Simulation summary

Calculations on an O atom (bonded to 1 In, 1 Ga and 2 Zn; 3.44 Å from the defect) at an O vacancy holding one H (charge -1; as H on metal; the missing O was bonded to 1 In, 1 Ga and 1 Zn; nearest metals Ga at 1.8 Å, Zn at 2.1 Å, In at 2.6 Å, Zn at 2.7 Å and Zn at 3.3 Å) in non-crystalline InGaZnO4 with LAK on r²SCAN geometries (remark: such values missed their lab check; a learned potential made the glass; it may ionize in a larger cell; metals trap two of the electrons, and in HSE06 such forms are almost never as stable as charge +1; includes a lasting rearrangement of the glass) yield a ¹⁷O QCC (C_Q) of -1.06 MHz.
With HSE06 on r²SCAN geometries, we obtain for an O atom (bonded to 2 In and 2 Zn; 2.90 Å from the defect) at an O vacancy holding one H (charge -1; as H on metal; the missing O was bonded to 4 Zn; nearest metals Zn at 1.8 Å, Zn at 1.9 Å, Zn at 2.4 Å, Zn at 2.6 Å and Zn at 3.2 Å) in amorphous ternary oxide containing indium and zinc in a mole ratio of 1 to 5 (remark: such values missed their lab check; a learned potential made the glass; it may ionize in a larger cell; metals trap two of the electrons, and in HSE06 such forms are almost never as stable as charge +1; the sign means little, as η is near 1) a ¹⁷O QCC (C_Q) of 2.52 MHz.
With HSE06 on r²SCAN geometries, we obtain for an O atom (bonded to 2 In and 2 Ga; 2.76 Å from the defect) at an O vacancy (charge +2; the missing O was bonded to 2 In and 1 Ga; nearest metals In at 2.2 Å, In at 2.4 Å, Ga at 2.8 Å, Ga at 3.1 Å and Ga at 3.4 Å) in amorphous ternary oxide containing indium and gallium in a mole ratio of 1 to 1 (remark: such values missed their lab check; a learned potential made the glass; includes a lasting rearrangement of the glass) a ¹⁷O QCC (C_Q) of -2.92 MHz.
With LAK on r²SCAN geometries, we obtain for an O atom (bonded to 1 In and 2 Ga at 1.88 to 2.13 Å) in a-InGaZnO (In:Ga:Zn = 1:3:6) (defect-free, quenched sample 1) (remark: such values missed their lab check; a learned potential made the glass) a ¹⁷O QCC (C_Q) of 4.96 MHz.
With LAK on r²SCAN geometries, we obtain for an O atom (bonded to 3 In and 1 Zn; 2.96 Å from the defect) at an O vacancy (charge +2; the missing O was bonded to 2 In and 1 Zn; nearest metals In at 2.6 Å, In at 2.6 Å, Zn at 2.9 Å, Ga at 3.1 Å and In at 3.5 Å) in amorphous In-Ga-Zn oxide (In:Ga:Zn = 3:1:1) (remark: such values missed their lab check; a learned potential made the glass; includes a lasting rearrangement of the glass) a ¹⁷O QCC (C_Q) of -2.87 MHz.
Calculations on an O atom (bonded to 1 In and 3 Zn; 3.82 Å from the defect) at interstitial H (charge -1; as a hydroxyl; nearest metals Zn at 2.5 Å, In at 2.6 Å, In at 2.6 Å, Ga at 2.7 Å and Zn at 2.9 Å) in a-InGaZnO (In:Ga:Zn = 5:1:6) with r²SCAN (remark: such values missed their lab check; a learned potential made the glass; it may ionize in a larger cell; metals trap two of the electrons, and in HSE06 such forms are almost never as stable as charge +1) yield a ¹⁷O QCC (C_Q) of 1.19 MHz and an EFG tensor asymmetry of 0.15.
With r²SCAN with semicore states, we obtain for an O atom (bonded to 3 In and 1 Ga at 1.93 to 2.29 Å) (the lower in coupling of 2 such) in amorphous ternary oxide containing indium and gallium in a mole ratio of 2 to 1 (defect-free, quenched sample 2) (remark: such values missed their lab check; a learned potential made the glass) a ¹⁷O QCC (C_Q) of 1.35 MHz.
With HSE06 on r²SCAN geometries, we obtain for an O atom (bonded to 2 Ga and 1 Zn; 3.25 Å from the defect) at interstitial H (charge -1; as a hydroxyl; nearest metals Zn at 2.5 Å, Ga at 2.6 Å, Zn at 2.6 Å, Zn at 2.6 Å and Zn at 2.6 Å) in amorphous ternary oxide containing gallium and zinc in a mole ratio of 1 to 1 (remark: such values missed their lab check; a learned potential made the glass; it may ionize in a larger cell; metals trap two of the electrons, and in HSE06 such forms are almost never as stable as charge +1; includes a lasting rearrangement of the glass) a ¹⁷O QCC (C_Q) of 4.80 MHz.
With r²SCAN, we obtain for an O atom (bonded to 3 In and 1 Zn at 1.94 to 2.22 Å) in a-InGaZnO (In:Ga:Zn = 10:1:1) (defect-free, quenched sample 2) (remark: such values missed their lab check; a learned potential made the glass) a ¹⁷O QCC (C_Q) of -2.17 MHz and an EFG tensor asymmetry of 0.52.
Calculations on an O atom (bonded to 1 Ga and 3 Zn; 3.29 Å from the defect) at an O vacancy holding two H (charge +2; as one H on metal and a hydroxyl; the missing O was bonded to 3 In; nearest metals In at 2.1 Å, In at 2.5 Å, Zn at 2.8 Å, In at 2.9 Å and Zn at 3.4 Å) in a-InGaZnO (In:Ga:Zn = 4:2:3) with r²SCAN (remark: such values missed their lab check; a learned potential made the glass) yield a ¹⁷O QCC (C_Q) of -3.75 MHz and an EFG tensor asymmetry of 0.60.
Calculations on an O atom (neighbours Zn at 1.96 Å (which has 4 O), Zn at 2.02 Å (4 O), In at 2.26 Å (5 O), In at 2.27 Å (6 O); 2.52 Å from the defect) at an O vacancy (charge +2; the missing O was bonded to 2 In and 1 Zn; nearest metals In at 2.1 Å, Zn at 2.2 Å, In at 2.3 Å, Zn at 2.9 Å and In at 2.9 Å) in amorphous In-Zn oxide (In:Zn = 1:1) with LAK on r²SCAN geometries (remark: such values missed their lab check; a learned potential made the glass) yield a ¹⁷O QCC (C_Q) of -2.60 MHz and an EFG tensor asymmetry of 0.43.
Calculations on an O atom (bonded to 1 In, 1 Ga and 2 Zn; 3.23 Å from the defect) at an O vacancy (charge +2; the missing O was bonded to 1 In, 1 Ga and 2 Zn; nearest metals Zn at 2.4 Å, Zn at 2.4 Å, Ga at 2.6 Å, Zn at 3.3 Å and Ga at 3.4 Å) in amorphous In-Ga-Zn oxide (In:Ga:Zn = 1:1:2) with HSE06 on r²SCAN geometries (remark: such values missed their lab check; a learned potential made the glass; includes a lasting rearrangement of the glass) yield a ¹⁷O QCC (C_Q) of 3.18 MHz.